Computed values

Calculations on the (110) surface of NiRhAl2 (Fm-3m) (no spin) with r²SCAN+rVV10 yield a WF of 4.95 eV.